Simulation summary

r2SCAN predicts that PtSnO₄ (#10) has an electronic dielectric constant of 6.54, an ionic part of the relative permittivity of 4.64, a n of 2.56, an optical birefringence of 0.402, a reflectivity below the band gap of 0.192 and an α_e of 10.7 Å³ per formula unit.